[rev-vdW-DF2] parallel bilayer MoSi₂N₄, AbBcBbA BcCaCcB → AbBcBbA CaAbAaC sliding, biaxial strain of +4%, stacking sequence read from the bottom up, capital letters denote anions (remark: not checked against measurements; this method probably binds layers somewhat too strongly): binding energy between the layers = 23.20 meV Å⁻², sliding activation barrier Ea = 15.87 meV per unit cell, interlayer sliding barrier per unit area = 2.010 meV Å⁻²
[HSE06//r2SCAN+rVV10] initially bare α-Al2O3(1-102), after replacing 6.6 O per nm² by S, reaction O(surface) + 1/2 S2(g) → S(surface) + 1/2 O2(g), 1.22 nm² cell (remark: not checked against measurements; a rebuilt layer, which a real surface needn't reach): coverage-averaged reaction energy, 0 → this coverage = 2.29 eV
[RPBE-D3//r2SCAN+rVV10] InMe3 adsorbed on AlN(0001), with OH on three in four of the top Al atoms and H2O on the rest, molecularly adsorbed at 1.00 per nm² (remark: not checked against measurements; the slab has an unscreened polarization field; the surface is metastable, as it has a lower form; a bond of the surface opens): adsorption energy, negative when adsorption is favourable = -0.72 eV
[ωB97M-V/C-PCM//B3LYP-D4] Si–N bond cleavage in SiF₃-NHCH₃ (a cluster model of SiCN) by F⁻ in aqueous solution, 3 extra explicit H2O, [etchant] = 1 M, associative pathway (remark: this method missed its lab check; no saddle was found, so a constrained structure stands in for it): Gibbs free energy of the first transition state (Si-F bond formation) relative to the separated reactants at 25 °C = 30.9 kJ mol⁻¹